With PBE0-D3(BJ) on r2SCAN+rVV10 geometries, we obtain for the reaction In-O + HCl → In-Cl + H-O of one molecule with one In-O bond in glassy InGaZnO₄ (at one 2.12 Å bond picked for a low transition state, with the attacked In bonded to 6 O, and the leaving O to 1 Zn and 2 In at angles of 116° and 138° to the bond) (remark: a learned potential made the glass) a calculated zone-center band gap of the bare supercell before adding the molecule of 3.24 eV.